We ran LDA on Zr3SSeTe4 in P3m1 (biaxial ε∥ = +1%, (0001) plane) and found that its computed band gap is 0.0 eV.
We ran PBEsol+U on Mg4HgSe2Te3 in Imm2 and found that its computed band gap is 1.1 eV.
When In2Ga4PAs5 in Pmm2 is calculated with HSE06, the computed band gap is 1.0 eV.
When Bi2Sb4As3Se3 in P-1 is calculated with PBEsol, the computed band gap is 0.0 eV.
When ordered TiSb0.5P0.5 in P63/mmc is calculated with HSE06, the computed band gap is 0.0 eV.
When Ag2N2C2SO in Pm is calculated with rVV10, the computed band gap is 1.9 eV.
When sodium hexafluorobismuthate (NaBiF6) in R-3 is calculated with GLLB-SC, the computed band gap is 6.3 eV.
We ran HSE06 on PbHg2S3 in Cc (cell parameters taken from CdHg2S3) (remark: doubtful: a control may not isolate what it is meant to, or may not be quite as described) and found that its computed band gap is 2.1 eV.
When HfTi3Ge2C6 in P3m1 (cell parameters taken from HfTi3Si2C6) is calculated with HSE06, the computed band gap is 1.5 eV.
We ran HSE06 on WNb2S2Se4 in P3m1 and found that its computed band gap is 0.0 eV.
We ran HSE06 on InGa2Al2P5 in I-4m2 (cell parameters taken from InGa2Al2As5) and found that its computed band gap is 1.8 eV.
We ran HISS on ICl3 in P-1 and found that its computed band gap is 3.4 eV.